Computed values

| formula | symmetry | functional | result |
|---|---|---|---|
| BaIrF6 | R-3 | HSE | calculated minimum vertical gap between the valence and conduction bands 2.24 eV |
| PbLa3Mo6O24 | P1 | r²SCANh | calculated minimum vertical gap between the valence and conduction bands 2.22 eV; calculated band gap with SOC 2.20 eV; theoretical density 5.15 g/cm3 |
| LiCa4GaAs2Te3 | P2/m | HSE | calculated minimum vertical gap between the valence and conduction bands 0.96 eV; calculated band gap with SOC 0.77 eV |
| Si7C7H9 | C2/m | HSE | calculated minimum vertical gap between the valence and conduction bands 4.04 eV |
| PbNiO2 | Imma | HSE | calculated minimum vertical gap between the valence and conduction bands 1.70 eV |
| alpha-Bi2O2(SeO3) | Aem2 | HSE | calculated minimum vertical gap between the valence and conduction bands 4.06 eV; calculated band gap with SOC 3.70 eV |
| Th5N6H2 | R-3m | HSE | calculated minimum vertical gap between the valence and conduction bands 2.85 eV; calculated band gap with SOC 2.55 eV |
| HfTe8Cl6 | P-1 | HSE | calculated minimum vertical gap between the valence and conduction bands 1.40 eV |